{"formula": "low-density a-InGaZnO4 model with ρ = 4.75 g·cm⁻³", "case": "In atom (neighbours O at 2.14, 2.14, 2.17, 2.22, 2.24 and 2.32 Å; nearest metal Zn at 3.09 Å; 4.32 Å from the defect) at an O vacancy holding one H (charge 0; as H on metal; the missing O was bonded to 3 In; nearest metals In at 2.3 Å, In at 2.3 Å, In at 3.0 Å, Zn at 3.2 Å and Ga at 3.2 Å)", "xc": "LAK on r2SCAN geometries", "remark": "not checked against measurements; a learned potential made the glass; the isotropic part lacks core polarization; this form is never the stable one in HSE06", "A_iso(¹¹⁵In) [MHz]": 35.1, "principal value of A(¹¹⁵In) with the smallest magnitude [MHz]": 34.0, "principal hyperfine parameter Aii of ¹¹⁵In (second largest in magnitude) [MHz]": 34.6, "¹¹⁵In hyperfine interaction along the principal axis of strongest coupling [MHz]": 36.7}